Calculated properties

HSE run on CuV4O11 in Cm (remark: the magnetic order is undecided) finished: magnetic moment = 0.1 μ_B/atom
r2SCAN+U run on Cu6CrO8 in C2/m finished: mass density = 6.14 g/cm3, energy relative to competing phases = 103 meV per atom, DOS at the Fermi level = 0.24 per eV per atom
r²SCAN run on orthorhombic nickel germanide in Pnma, (011) surface, non-spin-polarized finished: workfunction = 4.7 eV
r²SCAN run on α-zinc diphosphide in P4_32_12, (001) surface finished: VBM depth below vacuum = 5.2 eV
diffusion Monte Carlo on cohesion (with LDA's fixed nodes) run on BaAl(BO3)F2 in P63/m finished: diffusion Monte Carlo cohesive energy = 6.25 eV atom⁻¹
r²SCAN run on Mn2Pd7Sn3 in I4/mmm, (118) surface finished: surface formation energy = 1.2 J/m^2
r²SCAN run on ZnNi4O5 in C2/m finished: bulk modulus B = 212 GPa
constrained RPA (on r2SCAN's bands without spin) run on Ca6NbO8 in Fm-3m, bands: r2scan finished: partially screened Coulomb interaction U of the frontier d bands (cRPA) = 3.0 eV, JH (cRPA, frontier d bands) = 0.23 eV, cRPA U/W ratio of the frontier d bands = 4.01, energy needed to transfer an electron from one ion to another, normalized by its orbitals' broadening from hopping = 3.47
r²SCAN run on Cs3AuSn4 in Pmmn, (110) surface (remark: may be polar) finished: surface formation energy = 0.2 J/m^2
r2SCAN+U run on Mn2O(BO3) in P2_1/c finished: magnetic moment = 0.0 μ_B/atom
HSE run on Ca2MoO5 in C2 finished: computed band gap = 4.4 eV
r²SCAN run on cubic scandium fluoride finished: mass density = 2.59 g/cm3, cohesive energy of the solid = 5.92 eV atom⁻¹ [measured: density 2.5 g/cm³, cohesive energy 5.86 eV per atom (heats of formation)]
HSE run on Li2Al2SiO6 in C222 finished: computed band gap = 6.4 eV
HSE run on Li5TiAs3 in C2/c finished: formation energy = -0.8 eV atom⁻¹
r²SCAN run on AlB2-type manganese diboride, (11-23) surface finished: workfunction = 4.7 eV [measured: MnB2 (P6/mmm): work function 4.14 eV (thermionic constant term, thermionic emission)]
r2SCAN+rVV10 run on BaB2Se4 in Cccm finished: bulk modulus B = 39 GPa